amorphous InGaZnO4 of low density (4.75 g/cm³), Zn atom (bonded to 3 O; to 4 O without the defect; 2.95 Å from the defect) at an O vacancy holding two H (charge 0; as two H on metals; the missing O was bonded to 1 In and 3 Zn; nearest metals Zn at 1.9 Å, In at 2.0 Å, Zn at 2.1 Å, Zn at 2.9 Å and Zn at 3.1 Å) / DFT (r2SCAN) (remark: not checked against measurements; a learned potential made the glass; with the core hole its sign may differ) / initial-state Zn 1s binding-energy shift (relative to its element's mean in the defect-free film) 0.97 eV / initial-state Zn 1s binding-energy shift (relative to the same atom without the defect) 0.34 eV